LDA on r²SCAN+rVV10 geometries run on unsupported 5-cation-layer ZrO2 (111) slab cleaved from the cubic Fm-3m phase, each surface carrying 2 added H2O per 45 Å² (remark: not checked against measurements; the film left that phase as it relaxed, and what it became depends on the search) finished: excess energy per surface area (mean of both faces, relative to the crystal and free H2O at 0 K) = 0.123 J/m², energy relative to the bulk monoclinic (P21/c) phase and free H2O at 0 K = 129.1 meV per cation
LDA on r²SCAN+rVV10 geometries run on slab model of the monoclinic Hf0.5Zr0.5O2 (111) surface (P21/c, free-standing, 2 cation layers), Hf and Zr ordered on alternate planes, bare slab with its in-plane cell relaxed, areas taken before relaxation (remark: not checked against measurements; the film left that phase as it relaxed, and what it became depends on the search) finished: excess energy per surface area (mean of both faces, relative to the crystal) = 0.973 J/m², energy relative to the bulk monoclinic (P21/c) phase = 743.6 meV per cation, magnitude of the difference between its faces' vacuum levels = 0.00 eV
LDA on r²SCAN+rVV10 geometries run on free-standing HfO2 slab (parent phase: polar orthorhombic Pca21, orientation: (101), cation layers: 8), polar c axis, 1×2 supercell, 3 OH⁻ adsorbed on the positive surface and as many H⁺ on the negative surface per 73 Å² cell (remark: not checked against measurements; includes the effect of the field from its faces' net charge) finished: excess energy per surface area (mean of both faces, relative to the crystal and free H2O at 0 K) = 1.242 J/m², energy relative to the bulk monoclinic (P21/c) phase and free H2O at 0 K = 401.3 meV per cation, energy change from the bare film (per pair of charges put on the faces, taking up H2O, negative if favorable) = -2.920 eV